Computed values

Si-terminated CoSi₂(111) surface with one Si atom at 6.1 Å depth replaced by W; rev-vdW-DF2 (remark: this method missed its lab check on pure metals; the thin clean slab is slightly more stable with its upper planes slid); formation energy of substitutional W on the Si site (referenced to the elemental solids) 0.83 eV